Calculated properties

formula  case  theory  result
gas-phase transition structure for abstraction by H from Nb(CH3O)5, forming Nb(CH3O)4(HCHO) and H2  doublet path  ωB97X-D3(BJ)  C-H distance (breaking bond) 1.30 Å; C-H Mayer bond order (breaking bond) 0.56; H-H distance (forming bond) 1.00 Å; H-H Mayer bond order (forming bond) 0.42
gas-phase abstraction Ir(EtCp)(cod) + CH3 → Ir(cyclo[CH2CH2CHCHCH2CHCHCH])(EtCp) + CH4  cod: 1,5-cyclooctadiene  ωB97X-D3(BJ)  C-H distance (reacting bond in the first reactant) 1.10 Å; C-H Mayer bond order (reacting bond in the first reactant) 0.94; Hirshfeld charge on the Ir in the first reactant 0.19 e; Hirshfeld charge on the C at the reaction site in the first reactant -0.08 e
gas-phase abstraction Ru(dmpd)2 + CH3 → Ru(CH3C(CH2)CHC(CH2)CH2)(dmpd) + CH4  dmpd: 2,4-dimethylpentadienyl  ωB97X-D3(BJ)  C-H distance (reacting bond in the first reactant) 1.10 Å; C-H Mayer bond order (reacting bond in the first reactant) 0.95; Hirshfeld charge on the Ru in the first reactant 0.38 e; Hirshfeld charge on the C at the reaction site in the first reactant -0.11 e
gaseous CHF2Br⁺  doublet, cation of: bromodifluoromethane  ωB97X-D3(BJ)  C-H distance 1.090 Å; C-F distance (center to ligand) 1.272 Å; C-Br distance 2.332 Å; Br-C-F angle 102 degrees; Br-C-H angle 97 degrees; F-C-F angle 115 degrees